HSEsol run on ScLaC in Pmmn, orthorhombic, neutral Sc_i defect, 36-atom cell finished: density of states within about 0.4 eV of the Fermi energy = 0.564 states/eV per atom
AM05 run on Sc2Ni3Sn2 in R3m finished: density of states within about 0.4 eV of the Fermi energy = 0.673 states/eV per atom
HSE06 hybrid DFT run on AlInZrHf in P4mm, tetragonal, Ge_Al defect, 1 in 8 finished: density of states within about 0.4 eV of the Fermi energy = 0.513 states/eV per atom
HSE06 hybrid DFT run on Ru3P2 in P-3m1, trigonal finished: density of states within about 0.4 eV of the Fermi energy = 0.354 states/eV per atom
HSE06 hybrid DFT run on NiTi2B2 in P4/mbm, tetragonal, Fe_Ni defect, 1 in 8 finished: density of states within about 0.4 eV of the Fermi energy = 0.340 states/eV per atom
HSE06 hybrid DFT run on Ni5AgTe8 in I-4m2, tetragonal finished: density of states within about 0.4 eV of the Fermi energy = 0.500 states/eV per atom
optB88-vdW run on Bi2CuPd9 in P4/mmm, tetragonal, Pb_Bi defect, 1 in 4 finished: density of states within about 0.4 eV of the Fermi energy = 0.728 states/eV per atom
r2SCAN meta-GGA run on Sc6AsP2Sb2Bi in C2/m, monoclinic finished: density of states within about 0.4 eV of the Fermi energy = 0.212 states/eV per atom, Sc6As3Sb2Bi–Sc6P3Sb2Bi mixing energy (C2/m endmembers as reference) = 3.274 meV atom⁻¹
HSE12s run on GaCo4Y4 in C2/m, monoclinic, neutral V_Co defect (10-fold site), 27-atom cell finished: density of states within about 0.4 eV of the Fermi energy = 0.529 states/eV per atom
DFT (PBEsol) run on Al2Ta4CN in P-3m1, trigonal, neutral O_i defect, 32-atom cell finished: density of states within about 0.4 eV of the Fermi energy = 0.319 states/eV per atom
v2-sregTM run on Cu6AgAlCo6 in Pm, monoclinic finished: density of states within about 0.4 eV of the Fermi energy = 0.608 states/eV per atom, spin polarisation near the Fermi level = -52.53 %, maximum atom-resolved spin moment = 1.768 μ_B
optPBE-vdW run on CoRhTa4 in P4/mcc, tetragonal finished: density of states within about 0.4 eV of the Fermi energy = 0.872 states/eV per atom
optB88-vdW run on Mg2B in P-3m1, trigonal, Ga_B defect, 1 in 18 finished: density of states within about 0.4 eV of the Fermi energy = 0.317 states/eV per atom
r²SCAN+SOC run on GaNiHf in P-62m, hexagonal, Li_Ga defect, 1 in 9 finished: density of states within about 0.4 eV of the Fermi energy = 0.435 states/eV per atom
DFT (PBEsol) run on BaAg2IrF8 in P2/m finished: density of states within about 0.4 eV of the Fermi energy = 0.477 states/eV per atom, spin polarisation near the Fermi level = -37.40 %, maximum atom-resolved spin moment = 0.475 μ_B
GAM run on β′-Cu4Ti finished: density of states within about 0.4 eV of the Fermi energy = 0.591 states/eV per atom
AM05 run on PtCu3 in Pm-3m, Nb substituting for Pt, 1 in 8 (remark: doubtful: the average over energy may be far from the value at the Fermi level itself, and can even change the other way) finished: density of states within about 0.4 eV of the Fermi energy = 0.469 states/eV per atom
DFT (PBEsol) run on IrY2Si2 in C2/m, monoclinic, Ag_Ir defect, 1 in 6 finished: density of states within about 0.4 eV of the Fermi energy = 0.604 states/eV per atom
DFT (PBEsol) run on Ga4Cr in R-3m, rhombohedral finished: density of states within about 0.4 eV of the Fermi energy = 0.256 states/eV per atom
SG4 run on Mg6PtIn2 in P31m finished: density of states within about 0.4 eV of the Fermi energy = 0.365 states/eV per atom
OFR2 run on WTi3O8 in P2, monoclinic finished: density of states within about 0.4 eV of the Fermi energy = 0.475 states/eV per atom, spin polarisation near the Fermi level = 55.15 %, maximum atom-resolved spin moment = 0.906 μ_B
PBEsol+SOC run on Co3IrAl4 in Pmmm finished: density of states within about 0.4 eV of the Fermi energy = 0.446 states/eV per atom
optB88-vdW run on B1 ScS, Nb_Sc defect, 1 in 16 finished: density of states within about 0.4 eV of the Fermi energy = 0.605 states/eV per atom
OFR2 run on delta-CuTi finished: density of states within about 0.4 eV of the Fermi energy = 1.201 states/eV per atom